DFT (PBEsol) predicts that MnSn2TaO8 in Cmm2 has a mean atomic volume of 12 Å³ per atom.

PET-OMat-S+D3(BJ) (machine-learned potential) gives Be2Cd3SSe4 in I-4m2 (+1.5% biaxial strain in the (001) plane) a mean atomic volume of 23 Å³ per atom.

PET-OMat-S (machine-learned potential) predicts that AuNiS2 in P2/c, #13 has a mean atomic volume of 17 Å³ per atom.

DFT (r2SCAN) gives Ni2PdSn in P4/mmm, #123 a mean atomic volume of 14 Å³ per atom.

DFT (r2SCAN) gives CoFe2Ge in F-43m, #216 (under biaxial strain of +1% in the (110) plane) a mean atomic volume of 12 Å³ per atom.

SevenNet-0 (machine-learned potential) gives Co5Cu3 in R-3m, #166 a mean atomic volume of 11 Å³ per atom.

DFT (PBEsol) gives Ca3PdGa3Ge2 in P-62m (+1% biaxial strain in the (0001) plane) a mean atomic volume of 20 Å³ per atom.

DFT (r2SCAN) gives PdCo2Sn4 in C2/m (+1.6% biaxial strain in the (100) plane) a mean atomic volume of 19 Å³ per atom.